N-terminated tungsten carbide-type TaN(0001)/AgMg(110) interface by r²SCAN+rVV10 → spacing 1.57 Å
P-3m1 SnS2(0001) on F-43m GaN(111)A by r²SCAN+rVV10 with HSE06 band edges → valence offset (film less substrate) 0.75 eV, conduction offset (film less substrate) 0.03 eV